DFT results

crystal; symmetry; method; R at λ = 450 nm [%]; R at λ = 550 nm [%]; R at λ = 633 nm [%]; R at λ = 650 nm [%]
Y3Rh2Si4; #12; DFT-r2SCAN; 45; 45; 47; 48
Ta2Ga; #140; DFT-r2SCAN; 51; 52; 53; 52
Bi2InS4; #55; DFT-r2SCAN; 43; 36; 28; 27
Sr3In8Al3; #71; DFT-r2SCAN; 70; 69; 66; 66
Ti4CrIr3; #123; DFT-r2SCAN; 52; 52; 53; 53
La2BiSe; #166; r2SCAN+rVV10; 34; 33; 28; 28
Sc6Cu5Au; #65; DFT-r2SCAN; 28; 37; 48; 50
Y3Ag3Ge2Si; P-62m; DFT-r2SCAN; 48; 47; 47; 47
Y6PTe3Se2; #12; r2SCAN+rVV10; 19; 26; 40; 44
Sr2AlGe; #11; DFT-r2SCAN; 43; 41; 45; 45
Rh2CoAl; #123; DFT-r2SCAN; 60; 54; 55; 55
Ca3PdAg2; #123; DFT-r2SCAN; 55; 70; 74; 74